With rVV10, we obtain for TaNbSSe3 (P3m1) an elastic tensor component C33 of 53.66 GPa, an elastic tensor component C44 of 5.40 GPa and a Voigt-Reuss-Hill Poisson ratio ν_VRH of 0.311.
With SevenNet-l3i5 (machine-learned potential), we obtain for Ga1 Na1 Si1 (P63/mmc) a ΔH_f of -0.08 eV per atom.
Calculations on La6 Mo1 O12 (R-3) with LDA (remark: doubtful: it includes the strain energy of another functional's geometry) yield a ΔH_f of -3.56 eV per atom.
With r2SCAN, we obtain for Ru2 V1 Zn1 (P4/mmm) (at 16 GPa) a softest optical mode frequency at q = 0 (negative if unstable) of 123.9 1/cm.